Task: estimate the DFT (r2SCAN) result for TiCu$_3$ (space group P4/mmm, tetragonal).
Answer: formation enthalpy -0.01 eV/atom

Task: estimate the DFT (r2SCAN) result for Cd3ZnTe4 (space group R3m).
Answer: formation enthalpy -0.55 eV/atom

Task: estimate the PET-OMat-S (machine-learned potential) result for In$_2$Ga$_3$AsP$_4$ (space group Imm2, orthorhombic).
Answer: formation enthalpy -0.31 eV/atom

Q: What does SevenNet-l3i5 (machine-learned potential) give for MgSnSeO6 (space group P312)?
A: The formation enthalpy is -1.34 eV/atom.

Q: What does BEEF-vdW give for Al$_3$CuNi$_2$ (space group Imma, orthorhombic)?
A: The formation enthalpy is -0.36 eV/atom.

Q: What does rev-vdW-DF2 give for RbCdAsBr$_3$Cl$_3$ (space group P1, triclinic) (remark: doubtful: it includes the strain energy of another functional's geometry)?
A: The formation enthalpy is -1.16 eV/atom.

Q: What does DFT (r2SCAN) give for CaIrCuSi$_2$ (space group I$\bar{4}$m2, tetragonal)?
A: The formation enthalpy is -0.66 eV/atom.

Q: What does hybrid DFT (HSE06) give for SrNiLiGa (space group R3m, rhombohedral)?
A: The formation enthalpy is -0.26 eV/atom.

Task: estimate the r²SCAN+D3(BJ)-ATM result for Ag2SnTeO6 (space group R3).
Answer: formation enthalpy -1.05 eV/atom

Task: estimate the MS-PBEl result for Hf2TiTe3H6 (space group Cm).
Answer: formation enthalpy -0.45 eV/atom

Task: estimate the DFT (r2SCAN) result for VAl (space group Cmmm).
Answer: formation enthalpy -0.29 eV/atom

Q: What does DFT-PBEsol give for RuPtNiAl$_3$ (space group P4mm, tetragonal)?
A: The formation enthalpy is -0.80 eV/atom.